DFT results

At the RPBE//rev-vdW-DF2 level, SiH3Cl adsorbed on Si-terminated CoSi2(111) precovered with 3.4 acac per nm² (1.49 nm² cell, acac: acetylacetonate) (remark: the same calculation in rev-vdW-DF2 missed its lab check on clean surfaces; the layer has a lower arrangement that the search missed; the clean surface's cell may differ in width) shows a change in adsorption energy from the clean surface (positive if weaker) of -0.02 eV.
At the PBEsol level, randomly distributed Rh_Cu substitutional defects in CuAl$_{2}$ (I4/mcm, No. 140) (9% of Cu sites, equivalent to 2.9 per 100 total lattice sites) shows a density of 4.60 g/cm³ and a volume change from the perfect crystal with as many sites (uncertain by 0.5 points or more) of 0.4 %.
At the r²SCAN molecular dynamics level, one impact of a neutral 25 eV C atom on clean ($\bar{1}$11) surface of monoclinic HfO$_{2}$ (normal impact, in-plane distance from the aim point 0.80 Å for O (depth 1.2 Å) and 1.59 Å for Hf (depth 1.2 Å), sample at 0 K, depths referenced to the topmost host atom, negative outward) (remark: the total energy wasn't well conserved; one trajectory, not a mean) shows a kinetic energy of the slab (at 17.5 fs) of 2.53 eV, a kinetic energy of the slab (at 20.3 fs) of 8.20 eV, a kinetic energy of the slab (at 38.9 fs) of 10.85 eV, a kinetic energy of the slab (at 73 fs) of 7.24 eV, a kinetic energy of the slab (at 109 fs) of 9.80 eV and a kinetic energy of the slab (at 203.5 fs) of 11.28 eV.
According to r²SCAN+rVV10, the reaction Zr(NH2)4* → Zr vacancy + Zr(NH2)4(g) at a top Zr atom (originally bonded to 6 F; already out on the surface, 6.4 Å from its lattice site) on F-terminated m-ZrO$_{2}$($\bar{1}$11) (18.0 F nm⁻²) (surface: rebuilt, cell area: 1.33 nm²) (remark: not checked against measurements; a state may be metastable; includes a rearrangement of the surface; the surface has many rebuilt forms, and lower ones may exist; the surface is metastable, as it has a lower form) has a desorption energy of the etch product of 4.63 eV.
According to r²SCAN+rVV10, a single chromium adatom supported on monolayer PtS$_{2}$ in the 1T phase has a distance to the nearest S atom (at the easiest hop's saddle) of 2.36 Å, a height above the clean surface's outermost atom (at the easiest hop's saddle) of 1.63 Å, a Bader charge (at the easiest hop's saddle) of 0.81 e and a magnitude of its Hirshfeld spin moment (at the easiest hop's saddle) of 4.59 μB.
According to LC-ωPBE-D3(BJ)/SMD//B3LYP-D4, the aqueous cleavage of the Ga-As bond of Ga(OH)2(H2O)-AsH2 (a cluster model of GaAs) by H3PO4 (3 further explicit waters, etchant at 1 mol/L, a path on which the metal first binds the new group) (remark: this method missed its lab check; includes the metal's uptake of water; the metal may hold too few waters) has a Gibbs energy of the second intermediate relative to the separated reactants (with the bond whole and a new group other than water on the metal, 25 °C) of -10.8 kJ/mol.
According to r2SCAN, Ru on a Ni site at the Σ7 (321)[$\bar{1}$11] symmetric tilt grain boundary of CsCl-structured NiAl (1 solute atom per 0.92 nm²) (remark: not checked against measurements) has a Rice-Wang change in the work of separation per solute atom (negative if embrittling) (solute at its most stable site on either fracture surface) of 0.10 eV, a change in the work of separation per area (solute at its most stable site on either fracture surface) of 0.02 J/m² and a free-surface segregation energy from a substitutional site in bulk NiAl (negative if bound) (solute at its most stable site on either fracture surface) of -0.07 eV.
According to RPBE//r²SCAN+rVV10, the etch step (*Ge)2(*GeH)Ge(SH) + HF(g) → (*Ge)2(*GeH)GeF + H2S(g) (HF replacing SH) on germanium (100)-(2×1) surface whose dimers each carry one SH and one H, with SH always on the same side of the row (Ge with initial-state bonds to S at 2.27 Å and to Ge at 2.45, 2.46 and 2.51 Å, 2.27 Å bond cleaving, in a 1.28 nm² cell) (remark: not checked against measurements) has an adsorption energy before reaction (negative if bound) of -0.17 eV, a reaction energy (from the separated reactants to the separated products) of -0.02 eV, a reaction energy (from the separated reactants to the adsorbed products, before desorption) of 0.30 eV and a desorption energy of the gaseous product of -0.33 eV.